Computed values

vacancy-compensated Sc-doped HfO2 in the antipolar Pbca structure, 6.25% Sc on cation sites, 1.56% V_O on O sites, film constrained in plane to the (001) net of the polar phase, biaxially strained by -2%, own lowest-energy orientation, alloy modeled by one Hf30Sc2O63 SQS | r2SCAN+rVV10 | average effective coordination number of Sc 6.3 | average bond length of Sc 2.139 Å | average effective coordination number of Hf 6.8 | average bond length of Hf 2.129 Å | average effective coordination number of O 3.4 | average bond length of O 2.128 Å
(Sc, V)-codoped t-HfO2 (P42/nmc) with dopants on 9.38% and 9.38% of cation sites, respectively, zero stress, one Hf26Sc3V3O64 special quasirandom structure (SQS) | r2SCAN+rVV10 (remark: the tetragonal cell is distorted, and is tetragonal only on average) | average effective coordination number of Sc 6.1 | average bond length of Sc 2.131 Å | average effective coordination number of Hf 6.4 | average bond length of Hf 2.123 Å | average effective coordination number of V 4.0 | average bond length of V 1.750 Å
tetragonal (P42/nmc) HfO2 with Sc on 6.25% of the cation sites and H on 3.12% of the anion sites, stress-free, one quasi-random Hf30Sc2O62H2 cell | r2SCAN+rVV10 | average effective coordination number of Sc 6.2 | average bond length of Sc 2.109 Å | average effective coordination number of Hf 6.6 | average bond length of Hf 2.133 Å | average effective coordination number of O 3.3 | average bond length of O 2.134 Å